Calculated properties

When trigonal Zr2TiSe6 (space group P-3m1, #164) is calculated with LDA (remark: doubtful: it includes the strain energy of another functional's geometry), the formation energy is -1.25 eV per atom.